Simulation summary

Cs2CaF4 in I4/mmm was studied in hybrid DFT (HSE06), where its calculated energy band gap equals 8.19 eV.